{"compound": "CeGdNiCu", "space_group": "Amm2", "method": "r2SCAN meta-GGA", "ρ_calc [g/cm3]": 8.09, "atomization energy per atom [eV atom⁻¹]": 4.35, "DOS at EF [per eV per atom]": 1.06}
{"compound": "Co3Fe3MgP4", "space_group": "P-6m2", "method": "r2SCAN meta-GGA", "ρ_calc [g/cm3]": 6.51, "energy relative to competing phases [meV per atom]": 71, "atomization energy per atom [eV atom⁻¹]": 4.37, "DOS at EF [per eV per atom]": 0.48}
{"compound": "delafossite CuEuO2", "method": "r2SCAN meta-GGA", "ρ_calc [g/cm3]": 6.28, "energy relative to competing phases [meV per atom]": -5, "atomization energy per atom [eV atom⁻¹]": 5.11, "DOS at EF [per eV per atom]": 0.29}
{"compound": "lead orthoarsenate", "space_group": "C2", "experiment": "Pb3(AsO4)2 (phase not stated): density 7.8 g/cm³", "method": "DFT (PBE)", "ρ_calc [g/cm3]": 6.90, "energy relative to competing phases [meV per atom]": 12, "atomization energy per atom [eV atom⁻¹]": 4.36}
{"compound": "cadmium iron oxide", "space_group": "R3m", "experiment": "CdFe2O4 (spinel, Fd-3m): density 5.76 g/cm³ (X-ray density)", "method": "r2SCAN meta-GGA", "ρ_calc [g/cm3]": 5.82, "energy relative to competing phases [meV per atom]": 91, "atomization energy per atom [eV atom⁻¹]": 4.58}
{"compound": "RuLuO4", "space_group": "P2_1/c", "method": "r2SCAN meta-GGA", "ρ_calc [g/cm3]": 8.11, "atomization energy per atom [eV atom⁻¹]": 5.94}
{"compound": "hafnium(III) bromide", "space_group": "P6_3/mcm", "method": "r²SCAN+rVV10", "ρ_calc [g/cm3]": 5.82, "energy relative to competing phases [meV per atom]": 8}
{"compound": "CuBa4O5", "space_group": "P2_1/m", "method": "r2SCAN meta-GGA", "ρ_calc [g/cm3]": 5.92, "energy relative to competing phases [meV per atom]": 73, "atomization energy per atom [eV atom⁻¹]": 4.97}
{"compound": "RhFe2Si", "space_group": "P4/nmm", "method": "r2SCAN meta-GGA", "ρ_calc [g/cm3]": 8.45, "energy relative to competing phases [meV per atom]": -27, "atomization energy per atom [eV atom⁻¹]": 5.33, "DOS at EF [per eV per atom]": 0.27}
{"compound": "Zr3CaBa4O11", "space_group": "Amm2", "method": "r2SCAN meta-GGA", "ρ_calc [g/cm3]": 5.52, "energy relative to competing phases [meV per atom]": 108, "atomization energy per atom [eV atom⁻¹]": 6.45}
{"compound": "Zn6NbTi", "space_group": "Fm-3m", "method": "r2SCAN meta-GGA", "ρ_calc [g/cm3]": 7.49, "energy relative to competing phases [meV per atom]": -4, "atomization energy per atom [eV atom⁻¹]": 2.71, "DOS at EF [per eV per atom]": 0.35}
{"compound": "FeLi2NaAs2", "space_group": "I-42d", "method": "r2SCAN meta-GGA", "ρ_calc [g/cm3]": 3.52, "energy relative to competing phases [meV per atom]": 73, "atomization energy per atom [eV atom⁻¹]": 2.95}
{"compound": "ScLiBr4", "space_group": "P2/c", "method": "r²SCAN+rVV10", "ρ_calc [g/cm3]": 3.91, "energy relative to competing phases [meV per atom]": 31, "atomization energy per atom [eV atom⁻¹]": 3.81}
{"compound": "MoU4Si3", "space_group": "I4/mcm", "method": "r2SCAN meta-GGA", "ρ_calc [g/cm3]": 12.02, "atomization energy per atom [eV atom⁻¹]": 5.55, "DOS at EF [per eV per atom]": 0.94}
{"compound": "U5Si4", "space_group": "C2/m", "method": "r2SCAN meta-GGA", "ρ_calc [g/cm3]": 12.85, "atomization energy per atom [eV atom⁻¹]": 5.45, "DOS at EF [per eV per atom]": 1.11}
{"compound": "MgPbBr4", "space_group": "P2/c", "method": "r²SCAN+rVV10", "ρ_calc [g/cm3]": 5.14, "energy relative to competing phases [meV per atom]": 50, "atomization energy per atom [eV atom⁻¹]": 3.14}
{"compound": "AlLiSiS4", "space_group": "Pc", "method": "r²SCAN+rVV10", "ρ_calc [g/cm3]": 2.17, "energy relative to competing phases [meV per atom]": 15, "atomization energy per atom [eV atom⁻¹]": 4.36}
{"compound": "InAuCa2", "space_group": "Cmcm", "method": "r2SCAN meta-GGA", "ρ_calc [g/cm3]": 6.07, "energy relative to competing phases [meV per atom]": 151, "atomization energy per atom [eV atom⁻¹]": 3.06, "DOS at EF [per eV per atom]": 0.45}
{"compound": "GdZn3", "space_group": "Pm-3m", "method": "r2SCAN meta-GGA", "ρ_calc [g/cm3]": 7.56, "energy relative to competing phases [meV per atom]": 182, "atomization energy per atom [eV atom⁻¹]": 2.30, "DOS at EF [per eV per atom]": 0.74}
{"compound": "LuNi5", "space_group": "P6/mmm", "method": "DFT (PBE)", "ρ_calc [g/cm3]": 9.70, "energy relative to competing phases [meV per atom]": -14, "atomization energy per atom [eV atom⁻¹]": 4.98, "DOS at EF [per eV per atom]": 0.87}
{"compound": "YTi3Ge", "space_group": "I4/mmm", "method": "optB86b-vdW", "ρ_calc [g/cm3]": 5.29}
{"compound": "lanthanum diiodide", "space_group": "P-3m1", "method": "vdW-DF-cx", "ρ_calc [g/cm3]": 5.68, "energy relative to competing phases [meV per atom]": 79, "DOS at EF [per eV per atom]": 0.77}
{"compound": "BaInGe", "space_group": "P63/mmc", "method": "r2SCAN meta-GGA", "ρ_calc [g/cm3]": 5.70, "energy relative to competing phases [meV per atom]": 19, "atomization energy per atom [eV atom⁻¹]": 3.40, "DOS at EF [per eV per atom]": 0.45}
{"compound": "CdNaKTe2", "space_group": "P2/m", "method": "r2SCAN meta-GGA", "ρ_calc [g/cm3]": 4.10, "energy relative to competing phases [meV per atom]": -12, "atomization energy per atom [eV atom⁻¹]": 2.50}
{"compound": "Na2NiAlO4", "space_group": "P2/m", "method": "r²SCAN+U", "ρ_calc [g/cm3]": 4.22, "energy relative to competing phases [meV per atom]": 25}
{"compound": "Rh4Co3Mg", "space_group": "Im-3m", "method": "r2SCAN meta-GGA", "ρ_calc [g/cm3]": 9.55, "energy relative to competing phases [meV per atom]": 11, "atomization energy per atom [eV atom⁻¹]": 4.83, "DOS at EF [per eV per atom]": 0.58}
{"compound": "Mg2Ba4O3N2", "space_group": "P-3m1", "method": "r2SCAN meta-GGA", "ρ_calc [g/cm3]": 5.42, "atomization energy per atom [eV atom⁻¹]": 4.52}
{"compound": "CrGeWO6", "space_group": "P42nm", "method": "DFT (PBE)", "ρ_calc [g/cm3]": 7.16, "energy relative to competing phases [meV per atom]": 62, "atomization energy per atom [eV atom⁻¹]": 5.74}
{"compound": "PtTa2S6", "space_group": "C2/m", "method": "r2SCAN meta-GGA", "ρ_calc [g/cm3]": 6.72, "energy relative to competing phases [meV per atom]": -24, "atomization energy per atom [eV atom⁻¹]": 5.36, "DOS at EF [per eV per atom]": 0.11}
{"compound": "NiDy2B6", "space_group": "P4/mbm", "method": "DFT (PBE)", "ρ_calc [g/cm3]": 7.74, "energy relative to competing phases [meV per atom]": 51, "DOS at EF [per eV per atom]": 0.28}
{"compound": "FeMgLa2O6", "space_group": "P2_1/c", "method": "DFT (PBE)", "ρ_calc [g/cm3]": 6.37, "energy relative to competing phases [meV per atom]": -40, "atomization energy per atom [eV atom⁻¹]": 6.03, "DOS at EF [per eV per atom]": 0.30}
{"compound": "Ag3Cu2La", "space_group": "P6/mmm", "method": "r2SCAN meta-GGA", "ρ_calc [g/cm3]": 8.59, "atomization energy per atom [eV atom⁻¹]": 3.49, "DOS at EF [per eV per atom]": 0.63}